Formula, Symmetry, Case, Theory, Work function [eV]
orthorhombic NbWMo, Fmm2, "(010) face, 6.8 Å slab", PBE, 4.87
trigonal TiCrSb2, P-3m1, "(10-10) face, 14.0 Å slab", PBEsol, 4.77
TaTi2Se6, -, "phosphorus substitutional on selenium (P_{Se}) (next to 3 Ti) in a sheet, doped with 8.33% phosphorus", PBEsol, 5.12
K5Ba2Sb3, -, "(100) film, about 9 Å thick (on the ordered crystal's own axes)", PBEsol, 2.50